First-principles data

At the DFT-PBEsol level, the (11-20) surface of Ta4C2N in R-3m (4.7 Å film) shows a work function Φ of 3.83 eV.